Computed values

Cl3 Cs1 K1 Li1 [Cmcm]
functional: r²SCAN+rVV10
energy of formation: -2.22 eV/atom

Ba1 O4 Pu2 [Fd-3m]
functional: r²SCAN
energy of formation: -3.25 eV/atom

Mo3 Nb1 V4 [Pmmm]
functional: r²SCAN
energy of formation: -0.08 eV/atom

In1 Sr4 Zn1 [P4/mmm]
functional: r²SCAN
energy of formation: -0.26 eV/atom

Cs2 F6 Pu1 Rb1 [Fm-3m]
functional: r²SCAN+U
energy of formation: -3.41 eV/atom

Fe1 La1 O6 Sn1 Sr1 [Pc]
functional: r²SCAN+U
energy of formation: -2.69 eV/atom

Ti2Fe3As2 [R3m]
functional: r²SCAN
energy of formation: -0.38 eV/atom

Al5 Pt2 Y1 [Immm]
functional: r²SCAN
energy of formation: -0.93 eV/atom

Ba2 In3 Mg5 [P-4m2]
functional: r²SCAN
energy of formation: -0.26 eV/atom

YIrP [P213]
functional: r²SCAN
energy of formation: -1.36 eV/atom

Co1 Sc2 Si2 [C2/m]
functional: r²SCAN
energy of formation: -0.82 eV/atom

K2 O7 Te1 U1 [P21/c]
functional: r²SCAN
energy of formation: -2.27 eV/atom